Compound  Symmetry  System  Functional  Result
Ca2TiVN4  P21/m  double counting: fixed, bands: pbesol, kelvin: 600  PBEsol+DMFT at 600 K with a fixed double counting  magnetic ions' share of the states at the poorer edge of the gap by DMFT, taken as 0 if there is no gap or a wide band sets it 0.00 %
Al2FeO6V  #146  -  r²SCAN+U  largest atomic moment 3.87 μB; magnetisation 0.37 T; lead of parallel spins over the best other order -115 meV per magnetic atom
MoCrC  Pna21  -  r2SCAN meta-GGA  net magnetic moment 0.0 μB/atom
Au2F12Zn3  #2  non-spin-polarized  r2SCAN meta-GGA  density 6.02 g/cm³; cohesive energy 3.13 eV/atom